compound & space group & system & functional & remark & result \\
\hline
In-Ga-Zn oxide (amorphous, 3:1:1 metal atomic ratio) & - & O atom (neighbours In at 2.13 Å (which has 5 O), Ga at 2.16 Å (5 O), In at 2.22 Å (5 O), In at 2.27 Å (5 O)), quenched structure 2, no defects & r²SCAN ΔSCF & not checked against measurements; a learned potential made the glass & O 1s core-level shift (CLS) from the mean O binding energy in the pristine film 0.05 eV \\
C (carbon) & Fd-3m, No. 227 & Cl interstitial & r2SCAN & - & chlorine Bader net charge at a total defect charge of +1 -0.17 e; chlorine Bader net charge at a total defect charge of 0 -0.16 e; chlorine Bader net charge at a total defect charge of -1 -0.22 e \\
the reaction AlCl3* → AlCl2* + Cl* on Cu(111) & - & - & rev-vdW-DF2 & this method missed its lab check & E_TS − E_IS, with the adsorbed reactant as initial state 0.21 eV; TS energy vs. gas-phase reactant -1.08 eV \\
O interstitial in amorphous In-Ga-Zn-O (In:Ga:Zn = 10:1:1) & - & site forming a peroxide in charge state 0, one O bonded to Ga (1.87 Å) and In (2.24 Å), the other to two In (2.21 and 2.30 Å) & r2SCAN & a learned potential made the glass; not checked against measurements, and a related check on crystals missed; the RPA puts such levels lower in energy; one site in one model & (0/2-) level's depth below the conduction band minimum 0.20 eV \\
H:Si(001)-2×1 & - & band of the bend of H bonded to Ge and Si (the higher in wavenumber of 2 such; one mode per cell) at the reacting site after the step H* + H* → H2(g) (with both atoms from the first of two neighbouring top atoms that aren't dimerised (SiH-H and GeH-H); each site atom also has an outer H), 2.4 nm² per periodic cell & rev-vdW-DF2 & not checked against measurements; the product may have lower forms & out-of-plane IR intensity per cell 0.0 km/mol \\
wurtzite aluminum nitride & P6_3mc, No. 186 & H interstitial, spin-polarized, total moment 1 μB at charge state 0 and 0 μB at charge state -1 & HSE06 & one charge is never the lowest (negative U); such values missed their lab check & energy released on relaxing charge state 0 from the equilibrium geometry of charge state -1 to its own 1.19 eV; Huang-Rhys parameter for charge state 0, from the relaxed geometry of charge state -1 18; ħΩ (charge 0, 0/-1 configuration coordinate) 61 meV; energy released on relaxing charge state -1 from the equilibrium geometry of charge state 0 to its own 1.42 eV; Huang-Rhys parameter for charge state -1, from the relaxed geometry of charge state 0 19; ħΩ (charge -1, 0/-1 configuration coordinate) 70 meV \\
(110) surface of molybdenum with a 2×1 superstructure of oxygen in threefold hollows at half-monolayer coverage & - & N atom (bonded to H, C and N; donating an H bond to O) of intact adsorbed 1,2,4-triazole, coverage 0.89 × 10¹⁴ cm⁻² & RPBE ΔSCF on r²SCAN+rVV10 geometries & not checked against measurements & core-level N 1s binding-energy shift (relative to N bonded to H, C and N in gaseous triazole, after adding the adsorbate-free surface's work function) -1.56 eV \\
gaseous trimethoxo(pentamethylcyclopentadienyl)titanium (Ti(C5Me5)(OMe)3) & - & C atom (bonded to 3 C and Ti; one of 5 alike), free molecule & HSE06 ΔSCF on r²SCAN+rVV10 geometries & - & vacuum-referenced C 1s core-level binding energy calibrated against one experimental peak 289.73 eV; C 1s XPS peak shift in binding energy, referenced to C with 4 bonded H neighbours in CH4 vapour -1.11 eV \\
gaseous Al(MeCp)Me2 & - & name: dimethyl(methylcyclopentadienyl)aluminium & r²SCAN-D4//ωB97X-D3(BJ) & not checked against measurements & IP_vert 7.55 eV; IP_ad 7.42 eV \\
Pt3Lu5 & P6_3/mcm, No. 193 & after r2SCAN structural relaxation & r²SCAN + Boltzmann transport with a constant mean free path & not checked against measurements & Δρ_⊥/ρ_0 (orbital, averaged over three axes, Bλ = 100 T·nm) 2.6 %; Δρ_⊥/ρ_0 (orbital, averaged over three axes, Bλ = 1000 T·nm) 67 %; longitudinal Lorentz-force magnetoresistance Δρ/ρ_0 (three-axis mean, B × mean free path = 100 T nm) 1.2 %; longitudinal Lorentz-force magnetoresistance Δρ/ρ_0 (three-axis mean, B × mean free path = 1000 T nm) 27 % \\
wurtzite AlN co-doped with Be (8.33% of cation sites) and Zr (8.33% of cation sites) & - & single-domain, fully relaxed Al40Be4Zr4N48 supercell, one special quasi-random structure & HSE06 & not checked against measurements & piezoelectric stress constant e33 1.88 C/m²; piezoelectric stress constant e31 -0.66 C/m²; piezoelectric stress constant e15 -0.29 C/m²; substrate-clamped piezoelectric coefficient (e31,f) -1.41 C/m² \\
silicon at the coincidence-lattice interface of aluminum (111) with the titanium-terminated (111) face of TiN & - & preferred site, area per solute 0.90 nm², surface cell ratio 13:12, relative rotation 16.1°, residual TiN strain -1.7% / -1.7% & r2SCAN & an idealized interface, with no sites tried inside the TiN & minimum Si-Al distance from the solute 2.53 angstrom; minimum Si-Ti distance from the solute 2.63 angstrom; Hirshfeld magnetic moment of the Si solute 0.00 Bohr magnetons; site volume of the Si solute from Voronoi tessellation 16.6 Å³ \\